Computed values

corundum (Al2O3), Mg_Al–Ga_Al complex, charge +1, spin 1, about C1 symmetry, nucleus: O with 4 Al at 1.88 to 2.05 Å, 7.2 Å from the atom with the most spin by PBEsol on HSE06 geometries -> isotropic ¹⁷O hyperfine coupling a -6.39 MHz, axial ¹⁷O hyperfine coupling b (A∥ = a + 2b) -14.7 MHz, net spin on the atom (in its Voronoi cell) 0.184 electrons